First-principles data

DFT-r2SCAN gives Li3Sc5Co4 (P4/mmm) a K_0 of 41 GPa.
r2SCAN+rVV10 predicts that Ca8Ga2As2Se7 (P-3m1) has a crystallographic density D_x of 4.08 g/cm^3, a decomposition energy ΔE_d (compound minus competing phases) of 9 meV/atom and an E_coh of 4.49 eV atom⁻¹.
DFT-r2SCAN gives KIr2P2F (I4/mmm) a magnetic moment of 0.00 Bohr magnetons per atom.
the study of doping limits (r2SCAN+rVV10, against HSE06's band edges) gives ZnTiN2 (P3m1) a p-type Fermi-level pinning energy above the valence-band maximum of 0.83 eV, an n-type Fermi-level pinning position below the conduction band edge of 0.71 eV and a doping limit (lesser of n-type and p-type) of 0.71 eV.
DFT-HSE06 gives CuPS2 (C2/c) a theoretical smallest direct gap of 2.32 eV.
DFT-r2SCAN gives Ru2MnSn (I4/mmm) an atomic volume of 15.0 Å³/atom.
DFT-r2SCAN predicts that the (001) facet of YNiTl (Pmma) (no spin) has a work function of 4.16 eV.
DFT-HSE06 gives ZnVOF5 (I4mm) a theoretical band-gap energy of 4.44 eV.
r2SCAN+rVV10 predicts that the (112) surface of Li2MgSnSe4 (I-42m) has a surface energy per unit area of 0.67 J/m2.
DFT-r2SCAN predicts that Na7CuMo4O16 (P2/m) has a magnetic moment of 0.00 Bohr magnetons per atom.
DFT-r2SCAN predicts that BaSr2Nb6F20 (P21/m) has an E_form of -3.30 eV atom⁻¹.
DFT-r2SCAN predicts that Cs2NdScTe4 (Pmma) has an E_form of -1.56 eV atom⁻¹.
DFT-r2SCAN predicts that Nb4CoGa (P4/nbm) has a shear modulus G of 86 GPa and an elastic modulus of 222 GPa.
HSE06+D3 gives HgCdGeS4 (Pc) a theoretical band-gap energy of 2.69 eV.
DFT-r2SCAN predicts that AlWO4 (C2/m) has a self-trapping energy of the electron polaron of 0.42 eV and an electron polaron level depth (E_CBM − ε_pol) of 1.07 eV.
DFT-r2SCAN predicts that the (0001) surface of 1T-NiTe2 (P-3m1) (slab: large) has a r2SCAN-calculated fluorine adsorption energy ΔE_F of 0.50 eV.
DFT-r2SCAN predicts that Ba4La16Ni20Sn37Sb3 (Cm) has a crystallographic density D_x of 7.51 g/cm^3, a decomposition energy ΔE_d (compound minus competing phases) of 26 meV/atom, an E_coh of 4.33 eV atom⁻¹ and a DOS(E_F) of 0.46 per eV per atom.
DFT-r2SCAN gives the (112) facet of ReCoB (Pnma) (remark: on (112), next to Co and Re) an energy of dissociatively adsorbed H2O with adjacent fragments, using the r²SCAN functional of -1.08 eV.
DFT-r2SCAN predicts that the (20-1) surface of Pd2GaSi (P21) has a work function of 4.70 eV.
DFT-r2SCAN gives KGdO2 (R-3m) a magnetic moment of 0.00 Bohr magnetons per atom.
DFT-r2SCAN predicts that HfTa3Ni2 (Fmm2) has a spin polarization of the current (negative for minority spin) of 0.00 %, a minimum plasma frequency over all directions of 3.22 eV, a largest principal plasma frequency of 3.69 eV, a ρλ figure of merit of 11.5 10⁻¹⁶ Ω m², a ρλ figure of merit along the optimum axis of 10.4 10⁻¹⁶ Ω m² and a resistivity times electron mean free path along the axis where the product is largest of 13.5 10⁻¹⁶ Ω m².
Measurements on Ge (Fd-3m) find a surface energy of 1.06 J/m² ({111} implied). DFT-r2SCAN gives the (211) facet of Ge-I a surface energy per unit area of 1.25 J/m2.
the study of doping limits (r2SCAN, against HSE06's band edges) predicts that Ba3AgSbO6 (R-3c) has an n-type Fermi-level pinning position below the conduction band edge of 1.82 eV.
r2SCAN+rVV10 gives PbMnF8 (C2/m) an E_form of -2.32 eV atom⁻¹.
r2SCAN+rVV10 predicts that CsBa3Si4 (P21/m) has an atomic volume of 32.4 Å³/atom.
DFT-r2SCAN predicts that InP3N6 (I-42d) has an atomic volume of 11.7 Å³/atom.
r2SCAN+rVV10 predicts that Cs6HfTeF8 (Fm-3m) has a shear modulus G of 13 GPa and an elastic modulus of 32 GPa.
DFT-HSE06 predicts that Sr2NCl (R-3m) has a theoretical smallest direct gap of 2.88 eV.
r2SCAN+rVV10 predicts that the (21-30) facet of wurtzite InN has a surface energy per unit area of 1.72 J/m2.
When BAs (zincblende, F-43m) is measured, the band gap is 1.82 eV. r2SCAN+rVV10 gives BAs (P63mc) a theoretical band-gap energy of 1.39 eV.
DFT-r2SCAN gives Hf3HgB5H (P-3m1) a theoretical band-gap energy of 0.00 eV.
DFT-r2SCAN predicts that the (101) surface of Ti2VBC2 (Cmcm) has a surface energy per unit area of 2.16 J/m2.